Crystal, Symmetry, Case, Theory, Remark, Calculated electronic band gap [eV], lab value
calcium orthostannate, #55, under biaxial strain of +3% in the (001) plane, WC, -, 2.78, unstrained Ca2SnO4 (Pbam): band gap = 5.05 eV
BaPtCdSn2, #44, -, PBEsol, -, 0.00, -
Al3P2As, #21, P = 3 GPa, PBEsol, -, 1.14, -
ordered Mg0.5Zn0.5C2N2S2, #82, -, r2SCAN0, -, 6.30, -
AlAs, P42/mnm, -2.4% uniaxial strain along [110], M11, -, 5.99, "unstrained AlAs (cubic, F-43m): band gap = 2.16 eV (indirect)"
half-Heusler HfPdSn, #216, under biaxial strain of -1.2% in the (111) plane, revM11, -, 4.13, -
SrAlGaB2O7, R3, +1.5% biaxial strain in the (0001) plane, r²SCAN, -, 4.88, -
Fr6Se2IBr, P-6m2, "+2% biaxial strain in the (0001) plane, other dimensions held", r²SCAN, -, 1.65, -
YTiN2, #166, -, AM05, -, 0.00, -
KAuCdS2, P2/c, -, DSH+SOC, -, 3.70, -
CuHg2AlSe4, #121, -, HSE06, -, 0.90, -
RbTl2TaO4, #8, -, TPSS, -, 3.30, -
RuSi2Al6, #189, in the RuGa2Al6 lattice, HSE06, -, 0.00, -
Li4Hf2ZnIn5, I4/mmm, -, r²SCAN, -, 0.00, -
Ag3In, P-6m2, -, LDA, -, 0.00, -
MgLu3C, #221, in the MgY3C lattice, PBEsol, -, 0.00, -
Sr2CdO3, Immm, -, GW (G₀W₀@r2SCAN), -, 3.26, -
ScGa2AlN4, Pmm2, +1% uniaxial strain along [100], HSE12s, -, 3.91, -
ordered Sr1.5Ca0.5NBr, #166, -, HSE06, -, 2.18, -
ordered Zr0.5Ti0.5Zn2, #216, -, rVV10, -, 0.00, -
LaSr4, #166, -, HSE06, -, 0.00, -
Zr2Ta2Pt, I4/mmm, -, HSE06, -, 0.00, -
ordered In0.8Al0.2N, #44, uniaxial strain ε = -1.2% along [010], LDA, doubtful: the gap is so narrow that the bands may be crossed or inverted, 0.10, -
Sn3PbS8, #148, -, PBEsol, -, 0.00, -
BSi2P, I-42d, on the lattice of BSi2As, LDA, -, 0.41, -
ordered V2CS0.5Se0.5, #187, in the Ti4C2SSe lattice, PBEsol+DMFT, -, 0.00, -
ordered AgTe0.25S1.75, #1, under biaxial strain of +2.4% in the (001) plane, DD-RSH-CAM, -, 2.75, -
PtAu2, #12, -, HSE06, -, 0.00, -
In2Ga5P6Sb, #160, -, r²SCAN, -, 0.31, -
ordered In0.5Ga0.5Se, #156, -, RS-DDH, -, 1.41, -
ordered BeCd0.25Zn0.75S2, #156, -, HLE16, -, 3.29, -
ordered Hf0.25Zr0.5Ti0.25O2, #35, -, HSE06, -, 4.28, -